First-principles data

According to r²SCAN, a Zn atom (bonded to 4 O; 3.65 Å from the defect) at an O vacancy (charge +2; the missing O was bonded to 1 In, 1 Ga and 1 Zn; nearest metals Zn at 2.3 Å, In at 2.6 Å, Ga at 2.7 Å, Zn at 3.2 Å and In at 3.4 Å) in InGaZnO<sub>4</sub> (amorphous) (remark: such values missed their lab check; a learned potential made the glass) has a quadrupole coupling C_Q of ⁶⁷Zn of 16.0 MHz and a field-gradient asymmetry η of 0.49.